Calculations on the (100) surface of K2Sn3Te5 (space group C2/m) (20.4 Å film) with DFT-LDA yield an ionization potential (IP) of 3.9 eV.

With HSE03, we obtain for the (001) facet of Ba<sub>3</sub>SnCl<sub>2</sub> (space group Immm) (13.7 Å film) (remark: doubtful: this k-mesh is coarse for a metal) an electron affinity χ of 1.3 eV.

Calculations on the neutral hydrogen interstitial in Rb<sub>2</sub>P<sub>3</sub> (space group Fmmm) (30-atom cell) with DFT-LDA (remark: doubtful: the moment doesn't fit the electron count, so bands are partly filled on this k-mesh) yield a calculated E<sub>gap</sub> (HOMO-LUMO) of 0.000 eV.

Calculations on ordered Hf<sub>0.5</sub>Zr<sub>1.5</sub>N (space group Amm2) with DFT-LDA yield an electronic DOS in a window of about ±0.2 eV centered on the Fermi energy of 0.504 states/eV per atom.

Calculations on the (100) facet of K<sub>2</sub>NaNbSe<sub>4</sub> (space group I-42m) (4.0 Å film) with HSE06 hybrid DFT yield a calculated E<sub>g</sub> (direct) of 2.758 eV.

With DFT-LDA, we obtain for ZrPt5Zn4 (space group P4/mmm) (remark: doubtful: it includes the strain energy of another functional's geometry) a ΔE<sub>f</sub> of -0.6 eV/atom.

With BLYP, we obtain for a neutral chlorine vacancy (site 2 of 2) in KNa<sub>2</sub>LaCl<sub>6</sub> (space group R3) (30-atom cell) a calculated max. energy gap near E<sub>F</sub> of 4.054 eV and a calculated E<sub>gap</sub> (HOMO-LUMO) of 0.070 eV.

Calculations on a neutral Zr vacancy in ZrTa2WC4 (space group I-4m2) (32-atom cell, from the pure elements) with vdW-DF2 (remark: doubtful: it includes the strain energy of another functional's geometry) yield an E<sub>f</sub> of 2.2 eV.

With vdW-DF-C09, we obtain for sulfur on the germanium site in pyrite-type GeN<sub>2</sub> (1 in 8) a calculated max. energy gap near E<sub>F</sub> of 1.390 eV and a calculated E<sub>gap</sub> (HOMO-LUMO) of 1.390 eV.

Calculations on the (10-10) facet of Y<sub>3</sub>PdAl<sub>5</sub> (space group P-62m) (18.1 Å film) with r2SCAN+SOC yield an E<sub>surf</sub> of 1.5 J/m^2.

Calculations on the (100) facet of Cs<sub>2</sub>RhF<sub>4</sub>Cl<sub>2</sub> (space group I4/mmm) (6.9 Å film) with DFT (PBEsol) yield an electron affinity χ of 6.2 eV.

With HSE06 hybrid DFT, we obtain for silver at the iridium position in Mg₆IrBi₂ (space group P31m) (1 of 6 replaced) (remark: doubtful) a ΔE<sub>sub</sub> of 0.7 eV.